{"compound": "RuRhCo4", "space_group": "C2/m", "method": "BEEF-vdW", "magnetization M [μB/atom]": 1.41}
{"compound": "TiAlO3", "space_group": "Pnma", "system": "(001)-plane biaxial strain: +4.5%, cell clamped out of plane", "method": "r2SCAN", "maximum atom-resolved spin moment [Bohr magnetons]": 0.932, "median energy of optical transitions [eV]": 2.429, "strain energy per atom [meV/atom]": 55.23, "average in-plane normal stress (+ tensile, − compressive) [GPa]": 15.81}
{"compound": "MnP-type MoAs", "space_group": "Pnma", "system": "+1% biaxial strain in the (001) plane", "method": "LDA", "computed band gap [eV]": 0.00}
{"compound": "Ni3Al5", "space_group": "Cmmm", "method": "PBEsol", "volumetric mass density [g/cc]": 5.083, "average nearest-neighbour interatomic distance [Å]": 2.513, "length of lattice vector a [Å]": 6.803, "b-axis lattice constant [Å]": 7.800, "lattice parameter c [Å]": 3.830, "Ni-site bond length averaged over the 12 nearest neighbours [Å]": 2.630}
{"compound": "NiAl2", "space_group": "C2/m", "system": "(100)-plane biaxial strain: +1.5%, cell clamped out of plane", "method": "PBEsol", "computed band gap [eV]": 0.00}
{"compound": "C24H15NF6O8S8", "space_group": "P-1", "method": "rVV10", "enthalpy of formation [eV/atom]": -0.31}
{"compound": "Ga5Au2SnSb", "space_group": "Imm2", "method": "r2SCAN", "enthalpy of formation [eV/atom]": -0.04}
{"compound": "CoPd4Ni2Cu", "space_group": "P4mm", "system": "+2% biaxial strain in the (001) plane", "method": "LDA", "computed band gap [eV]": 0.00}